Calculated properties

With DFT (LDA), we obtain for the neutral point defect v_Sr in WCa2SrN4 in Pmn21, orthorhombic (supercell of 32 atoms) a total magnetic moment per cell of 2 μ_B and a highest spin moment of any atom of 0.226 μ_B.
With DFT-HSE06, we obtain for the neutral point defect v_Mn in MnRb3H5 in I4/mcm, tetragonal (supercell of 36 atoms) (remark: not the ground state) a total magnetic moment per cell of 13 μ_B and a highest spin moment of any atom of 3.826 μ_B.
Calculations on the point defect C_N (site 2 of 3) in CrMg3N4 in Pmn21, orthorhombic (1/16 substitution) with DFT-r2SCAN yield a total magnetic moment per cell of 1 μ_B and a highest spin moment of any atom of 0.376 μ_B.
With r2SCAN+rVV10, we obtain for In substituting for Sn in SnGeSi10 in Pmm2 (1 in 4) (remark: doubtful) a total magnetic moment per cell of 0.259 μ_B and a highest spin moment of any atom of 0.028 μ_B.
With DFT-PBEsol, we obtain for the point defect Ga_Zn in ZnCs2Po2 in C2/c, monoclinic (1/6 substitution) (remark: doubtful: the moment doesn't fit the electron count, so bands are partly filled on this k-mesh) a total magnetic moment per cell of 0.894 μ_B and a highest spin moment of any atom of 0.154 μ_B.
Calculations on the point defect Pt_Ga in cubic GaN (1/27 substitution) with DFT-PBEsol yield a total magnetic moment per cell of 3 μ_B and a highest spin moment of any atom of 1.039 μ_B.
With DFT-PBEsol, we obtain for a neutral Te-on-Al antisite in CsAlTe3 in P21/c (40-atom cell) a total magnetic moment per cell of 1 μ_B and a highest spin moment of any atom of 0.182 μ_B.
Calculations on the neutral point defect F_i in α-B2O3 (supercell of 45 atoms) with DFT-PBEsol yield a total magnetic moment per cell of 1 μ_B and a highest spin moment of any atom of 0.363 μ_B.
With r2SCAN+D4, we obtain for the neutral point defect v_Sr (site 1 of 2) in Cu2Sr5O8 in I4/mmm, tetragonal (supercell of 45 atoms) a total magnetic moment per cell of 2 μ_B and a highest spin moment of any atom of 0.112 μ_B.
Calculations on the point defect Sn_I in IOF3 in P212121, orthorhombic (x_Sn = 12.5%) with rVV10 yield a total magnetic moment per cell of 1 μ_B and a highest spin moment of any atom of 0.202 μ_B.
With r2SCAN+rVV10, we obtain for the point defect P_Se (site 2 of 3) in CdMg2Se3 in Cc, monoclinic (1/18 substitution) a total magnetic moment per cell of 1 μ_B and a highest spin moment of any atom of 0.451 μ_B.
Calculations on the point defect Cl_F (next to 1 V) in VCs2F4 in I4/mmm, tetragonal (1/20 substitution) with TASK (remark: not the ground state) yield a total magnetic moment per cell of 15.01 μ_B and a highest spin moment of any atom of 2.788 μ_B.